DFT results

r2SCAN+rVV10 predicts that an adatom of K on free-standing monolayer 2H-MoTe2 has a preferred charge state when the Fermi level lies at the middle of the band gap of 1 e.